First-principles data

LiMn3(HSeO3)6(SeO3)2 [R-3, rhombohedral], at 300 kelvin by r2SCAN+U → a-axis κph within one 100 nm crystallite 1.2 W/mK, lattice thermal conductivity κL of an individual 100 nm crystallite along the b axis 1.2 W/mK, κL ∥ c (within one 100 nm grain) 1.0 W/mK
nickel fluorosilicate (NiSiF6) [R-3, rhombohedral], at 300 kelvin by r2SCAN+U → a-axis κph within one 100 nm crystallite 5.8 W/mK, lattice thermal conductivity κL of an individual 100 nm crystallite along the b axis 5.8 W/mK, κL ∥ c (within one 100 nm grain) 7.7 W/mK
Ca2ZnAsN [P21/m, monoclinic], at 600 kelvin by r2SCAN → a-axis κph within one 100 nm crystallite 1.5 W/mK, lattice thermal conductivity κL of an individual 100 nm crystallite along the b axis 2.2 W/mK, κL ∥ c (within one 100 nm grain) 1.1 W/mK
CuMnTeO6 [P42nm, tetragonal], at 300 kelvin by r2SCAN+U → a-axis κph within one 100 nm crystallite 6.9 W/mK, lattice thermal conductivity κL of an individual 100 nm crystallite along the b axis 6.9 W/mK, κL ∥ c (within one 100 nm grain) 7.8 W/mK
Lu2TiO5 [Pnma, orthorhombic], at 600 kelvin by r2SCAN → a-axis κph within one 100 nm crystallite 2.2 W/mK, lattice thermal conductivity κL of an individual 100 nm crystallite along the b axis 3.7 W/mK, κL ∥ c (within one 100 nm grain) 2.5 W/mK
MgSnTeO6 [P-31c, trigonal], at 600 kelvin by r2SCAN → a-axis κph within one 100 nm crystallite 6.0 W/mK, lattice thermal conductivity κL of an individual 100 nm crystallite along the b axis 6.0 W/mK, κL ∥ c (within one 100 nm grain) 7.7 W/mK
FeSnSbO6 [P42nm, tetragonal], at 300 kelvin by r2SCAN+U → a-axis κph within one 100 nm crystallite 12 W/mK, lattice thermal conductivity κL of an individual 100 nm crystallite along the b axis 12 W/mK, κL ∥ c (within one 100 nm grain) 13 W/mK
Ba3InRhO6 [R-3c, rhombohedral], at 600 kelvin by r2SCAN → a-axis κph within one 100 nm crystallite 1.9 W/mK, lattice thermal conductivity κL of an individual 100 nm crystallite along the b axis 1.9 W/mK, κL ∥ c (within one 100 nm grain) 3.5 W/mK
calcium peroxide (CaO2) [C2/c, monoclinic], at 300 kelvin by r2SCAN → a-axis κph within one 100 nm crystallite 8.7 W/mK, lattice thermal conductivity κL of an individual 100 nm crystallite along the b axis 8.5 W/mK, κL ∥ c (within one 100 nm grain) 7.8 W/mK
VPP ((VO)2P2O7) [Pbcn, orthorhombic], at 600 kelvin by r2SCAN+U → a-axis κph within one 100 nm crystallite 3.2 W/mK, lattice thermal conductivity κL of an individual 100 nm crystallite along the b axis 3.0 W/mK, κL ∥ c (within one 100 nm grain) 2.8 W/mK
Ni2FeTaO6 [R3], at 600 K by r2SCAN+U → a-axis κph within one 100 nm crystallite 3.0 W/mK, lattice thermal conductivity κL of an individual 100 nm crystallite along the b axis 3.0 W/mK, κL ∥ c (within one 100 nm grain) 2.8 W/mK
tetragonal garnet calcium metagermanate, at 600 kelvin by r2SCAN → a-axis κph within one 100 nm crystallite 2.4 W/mK, lattice thermal conductivity κL of an individual 100 nm crystallite along the b axis 2.4 W/mK, κL ∥ c (within one 100 nm grain) 2.4 W/mK
Sr3CuIrO6 [C2/c, monoclinic], at 600 kelvin by r2SCAN → a-axis κph within one 100 nm crystallite 2.4 W/mK, lattice thermal conductivity κL of an individual 100 nm crystallite along the b axis 1.7 W/mK, κL ∥ c (within one 100 nm grain) 2.4 W/mK
Ga2Te2Se [Cc], at 300 K by r2SCAN+rVV10 → a-axis κph within one 100 nm crystallite 1.3 W/mK, lattice thermal conductivity κL of an individual 100 nm crystallite along the b axis 1.1 W/mK, κL ∥ c (within one 100 nm grain) 1.9 W/mK
Gd2S3-type scandia, at 300 kelvin by r2SCAN → a-axis κph within one 100 nm crystallite 3.2 W/mK, lattice thermal conductivity κL of an individual 100 nm crystallite along the b axis 5.9 W/mK, κL ∥ c (within one 100 nm grain) 2.2 W/mK
BaZrN2 [P4/nmm], at 300 K by r2SCAN → a-axis κph within one 100 nm crystallite 4.6 W/mK, lattice thermal conductivity κL of an individual 100 nm crystallite along the b axis 4.6 W/mK, κL ∥ c (within one 100 nm grain) 2.2 W/mK
LaAg2O4 [C2/c], at 600 K by r2SCAN → a-axis κph within one 100 nm crystallite 3.8 W/mK, lattice thermal conductivity κL of an individual 100 nm crystallite along the b axis 4.0 W/mK, κL ∥ c (within one 100 nm grain) 3.7 W/mK
alpha-BP3N6, at 300 kelvin by r2SCAN → a-axis κph within one 100 nm crystallite 27 W/mK, lattice thermal conductivity κL of an individual 100 nm crystallite along the b axis 26 W/mK, κL ∥ c (within one 100 nm grain) 18 W/mK
Zn5Al2S8 [I-4m2, tetragonal], at 300 kelvin by r2SCAN → a-axis κph within one 100 nm crystallite 4.5 W/mK, lattice thermal conductivity κL of an individual 100 nm crystallite along the b axis 4.5 W/mK, κL ∥ c (within one 100 nm grain) 4.9 W/mK
calcium selenate (CaSeO4) [Cmce, orthorhombic], at 600 kelvin by r2SCAN → a-axis κph within one 100 nm crystallite 1.9 W/mK, lattice thermal conductivity κL of an individual 100 nm crystallite along the b axis 1.5 W/mK, κL ∥ c (within one 100 nm grain) 2.0 W/mK
BaSrCu2O4 [Amm2, orthorhombic], at 300 kelvin by r2SCAN → a-axis κph within one 100 nm crystallite 4.0 W/mK, lattice thermal conductivity κL of an individual 100 nm crystallite along the b axis 2.1 W/mK, κL ∥ c (within one 100 nm grain) 2.1 W/mK
Ba2Ca(BO3)2 [C2/m, monoclinic], at 600 kelvin by r2SCAN → a-axis κph within one 100 nm crystallite 1.6 W/mK, lattice thermal conductivity κL of an individual 100 nm crystallite along the b axis 1.3 W/mK, κL ∥ c (within one 100 nm grain) 1.0 W/mK
BaSi2As2 [P42mc, tetragonal], at 600 kelvin by r2SCAN+rVV10 → a-axis κph within one 100 nm crystallite 0.99 W/mK, lattice thermal conductivity κL of an individual 100 nm crystallite along the b axis 0.99 W/mK, κL ∥ c (within one 100 nm grain) 0.80 W/mK
MnGeSe3 [R-3], at 300 K by r2SCAN+rVV10 (remark: metallic, and in good metals electrons carry most of the heat; the lattice part leaves out scattering by electrons, so may be too high) → a-axis κph within one 100 nm crystallite 3.7 W/mK, lattice thermal conductivity κL of an individual 100 nm crystallite along the b axis 3.7 W/mK, κL ∥ c (within one 100 nm grain) 0.64 W/mK
Sm4O4Se3 [Amm2, orthorhombic], at 600 kelvin by r2SCAN → a-axis κph within one 100 nm crystallite 2.4 W/mK, lattice thermal conductivity κL of an individual 100 nm crystallite along the b axis 3.0 W/mK, κL ∥ c (within one 100 nm grain) 1.0 W/mK
Cs2HfGe3O9 [P63/m], at 300 K by r2SCAN → a-axis κph within one 100 nm crystallite 1.0 W/mK, lattice thermal conductivity κL of an individual 100 nm crystallite along the b axis 1.0 W/mK, κL ∥ c (within one 100 nm grain) 1.3 W/mK
8H hexagonal barium manganite, at 300 kelvin by r2SCAN+U → a-axis κph within one 100 nm crystallite 2.7 W/mK, lattice thermal conductivity κL of an individual 100 nm crystallite along the b axis 2.7 W/mK, κL ∥ c (within one 100 nm grain) 3.9 W/mK
Pd(SeO3)2 [P21/c, monoclinic], at 600 kelvin by r2SCAN → a-axis κph within one 100 nm crystallite 5.9 W/mK, lattice thermal conductivity κL of an individual 100 nm crystallite along the b axis 2.7 W/mK, κL ∥ c (within one 100 nm grain) 4.1 W/mK
K5La4Si4O16F [I-4, tetragonal], at 600 kelvin by r2SCAN → a-axis κph within one 100 nm crystallite 1.1 W/mK, lattice thermal conductivity κL of an individual 100 nm crystallite along the b axis 1.1 W/mK, κL ∥ c (within one 100 nm grain) 1.2 W/mK
BaLaSi4N7 [P63mc], at 600 K by r2SCAN → a-axis κph within one 100 nm crystallite 1.8 W/mK, lattice thermal conductivity κL of an individual 100 nm crystallite along the b axis 1.8 W/mK, κL ∥ c (within one 100 nm grain) 1.8 W/mK
MnPdO4 [C2/m], at 600 K by r2SCAN+U+rVV10 → a-axis κph within one 100 nm crystallite 11 W/mK, lattice thermal conductivity κL of an individual 100 nm crystallite along the b axis 54 W/mK, κL ∥ c (within one 100 nm grain) 38 W/mK
ScGa2AlO6 [C2/c, monoclinic], at 300 kelvin by r2SCAN → a-axis κph within one 100 nm crystallite 5.4 W/mK, lattice thermal conductivity κL of an individual 100 nm crystallite along the b axis 5.9 W/mK, κL ∥ c (within one 100 nm grain) 8.6 W/mK